1. the aqueous equilibrium [Ti(OH)4(H2O)2] + C6H15NO3 ⇌ [Ti(C6H13NO3)(OH)2] + 4 H2O, ligand, in any protonation state: triethanolamine: DLPNO-CCSD(T)/CBS//B3LYP-D4 plus ωB97M-V/SMD solvation with no outer waters (remark: not checked against measurements, and ωB97M-V/SMD's mean absolute error on binding constants is 9.3 log units) base-10 logarithm of the equilibrium constant at 25 °C 17.2
2. aqueous complexation of [Zr(OH)₂(H₂O)₆]²⁺ by C₃H₆O₃ yielding [Zr(C₃H₄O₃)(H₂O)₆]²⁺ + 2 H₂O, ligand, in any protonation state: L-lactate: ωB97M-V/SMD//B3LYP-D4 with 12 explicit outer waters (remark: not checked against measurements, and ωB97M-V/SMD's mean absolute error on binding constants is 2.5 log units) base-10 logarithm of the equilibrium constant at 25 °C 6.1, standard reaction Gibbs energy at 25 °C -35.1 kJ/mol